First-principles data

* Sb5/MoS2 monolayer, freestanding, with 1 in 16 top S atoms vacant, most stable cluster geometry obtained, surface reaction not included: PBEsol (remark: the same calculation in r2SCAN+rVV10 missed its lab check) average binding energy per atom of the supported cluster, free-atom reference (positive = bound) 2.97 eV